| Compound | Symmetry | Case | Method | Result |
|---|---|---|---|---|
| hexagonal P2Ru3STi3 | P-6 | - | r2SCAN+rVV10 | crystal density 7.39 g cm⁻³; E_compound − E_competing phases 94 meV atom⁻¹; cohesive energy (E_coh) 6.03 eV/atom; DOS at EF 0.39 per eV per atom |
| monoclinic KNa5O2S6V2 | P2_1 | - | HSE06 | calculated E_gap 2.92 eV |
| Zn2AuInTe4 | I-4 | temperature: 600, bands: hse06, carriers: holes, doping: 19 | AMSET without the carriers' screening of phonons (r2SCAN's bands fitted to HSE06's, with spin-orbit coupling) | p-type carrier mobility at 600 K computed with AMSET 55 cm²/Vs; second-best-axis μp at 600 K computed with AMSET 51 cm²/Vs; relative contribution of polar optical phonons to hole scattering in the pure crystal at 600 K 93 %; polar optical phonon scattering rate of holes in the pure crystal at 600 K 63.4 per ps; hole drift mobility μ computed using AMSET at a carrier density of 10¹⁹ cm⁻³ and 600 K 45 cm²/Vs; σ (p = 10¹⁹ cm⁻³, 600 K, AMSET) 73 S/cm |
| NOF3 | Cc | - | r2SCAN+rVV10 | ΔHf -0.61 eV/atom |
| YBiZrO5 | R3m | (10-17) surface | r2SCAN+rVV10 | specific surface energy 0.82 J m-2 |
| γ2-Al8Mn5 | R3m | - | r2SCAN | net spin moment 0.00 μB/atom |
| hexagonal IrRe7 | P-6m2 | wavelength: 633, thickness: 10 | r2SCAN | lowest principal plasma energy 5.25 eV; ωp,mid/ωp,max (principal values) 0.75; reflectivity R(λ = 633 nm) 54 %; −ε1/ε2 at 633 nm 0.00; perceptual lightness L* 78; color coordinate a* 0.00 |
| chalcopyrite zinc tin phosphide | - | (101) slab | r2SCAN | specific surface energy 0.91 J m-2 |